Formula; Symmetry; Case; Method; Magnetic moment [μB per atom]
FePt₃Ni₄ (010) surface; Immm; 7.5 Å thin film; r2SCAN; 0.98
FePd₃ (100) surface; I4/mmm; 7.7 Å thin film; PBEsol; 1.05
NbCr (110) surface; Pm3̄m; 6.5 Å thin film; HSE06; 0.94
Fe5Ni; P-1; -; HSE06; 2.60